With r2SCAN, we obtain for trigonal S2Sr3Te (P-3m1, #164) a formation energy per atom of -2.3 eV atom⁻¹.